[LDA] Zr2AgGa (space group Pmm2, #25): heat of formation = -0.35 eV atom⁻¹
[r2SCAN] Fr2ZnF5 (space group P4/mmm, #123): heat of formation = -2.47 eV atom⁻¹
[MS-B86bl] Gd2MnCo2 (space group Immm, #71) (remark: doubtful: it includes the strain energy of another functional's geometry): heat of formation = -0.08 eV atom⁻¹
[LDA] Al4Te2SeS (space group R3m, #160): heat of formation = -0.51 eV atom⁻¹
[PET-MAD-S 1.6 (machine-learned potential)] InB2P2Sb (space group P3m1, #156): heat of formation = 0.14 eV atom⁻¹
[PBEsol] Rh2FeAl (space group P4/mmm): heat of formation = -0.54 eV atom⁻¹
[LDA] Hf3NbPd2 (space group P4mm) (remark: doubtful: it includes the strain energy of another functional's geometry): heat of formation = -0.39 eV atom⁻¹
[RPA@r2SCAN] CsKPdH2 (space group R3m, #160): heat of formation = -0.26 eV atom⁻¹
[PET-OMat-S (machine-learned potential)] HfZrSn2Se8 (space group P-1, #2) (remark: doubtful: it includes the strain energy of another functional's geometry): heat of formation = -0.79 eV atom⁻¹
[WC] Hg3ZnSe2Te2 (space group Amm2, #38): heat of formation = -0.25 eV atom⁻¹
[PBEsol] LaMo2Ga2C (space group P4/mmm, #123): heat of formation = -0.39 eV atom⁻¹
[r2SCAN+SOC] Hf3TaPd2Sb6 (space group Fmm2, #42): heat of formation = -0.43 eV atom⁻¹
[LDA] BaNi2Cd (space group R-3m, #166): heat of formation = -0.07 eV atom⁻¹
[HSE06] AuPdSn (space group F-43m): heat of formation = -0.17 eV atom⁻¹
[r2SCAN+SOC] La2Zr3Zn2 (space group R3m, #160) (remark: doubtful: it includes the strain energy of another functional's geometry): heat of formation = -0.10 eV atom⁻¹
[optB86b-vdW] ordered Mg0.75Zn0.25S (space group R-3m, #166): heat of formation = -1.38 eV atom⁻¹
[r2SCAN+rVV10] Ba2SrMg2Bi4 (space group C2/m): heat of formation = -0.92 eV atom⁻¹
[PBEsol] BaCd2AgSi (space group I4mm, #107): heat of formation = -0.29 eV atom⁻¹
[PET-OMAD-S (machine-learned potential)] Ca2GeAl (space group Cmcm): heat of formation = -0.47 eV atom⁻¹
[RPA@r2SCAN] TaWV2Ge2 (space group P4mm, #99): heat of formation = -0.21 eV atom⁻¹
[r2SCAN+SOC] YHf2Rh3 (space group P4/mmm, #123): heat of formation = -0.92 eV atom⁻¹
[HSE06] MoPd3 (space group I4/mmm, #139): heat of formation = -0.06 eV atom⁻¹
[r2SCAN] ordered Zn0.5Cd0.5Br2 (space group P222_1, #17): heat of formation = -1.14 eV atom⁻¹
[HSE06] CaSF (space group C2/m, #12): heat of formation = -2.75 eV atom⁻¹
[MACE-MPA-0 (machine-learned potential)] Sc2InSe (space group R3m): heat of formation = -0.95 eV atom⁻¹
[SevenNet-0+D3(BJ) (machine-learned potential)] Zn2SnO4 (zinc orthostannate) (space group I-42m, #121): heat of formation = -1.42 eV atom⁻¹
[BLYP] BaSrCdTeO6 (space group Cm, #8): heat of formation = -1.97 eV atom⁻¹
[WC] LaY2LuO6 (space group P3m1): heat of formation = -3.64 eV atom⁻¹
[r2SCAN] Zn3Al5 (space group R-3m): heat of formation = 0.04 eV atom⁻¹
[PET-OMAD-S (machine-learned potential)] BeHgZnS3 (space group Imm2, #44): heat of formation = -0.66 eV atom⁻¹
[RPA@r2SCAN] TiMnRhPb (space group F-43m, #216): heat of formation = -0.18 eV atom⁻¹
[HSE06] Mo5Nb3 (space group P4/mmm) (remark: doubtful: it includes the strain energy of another functional's geometry): heat of formation = -0.14 eV atom⁻¹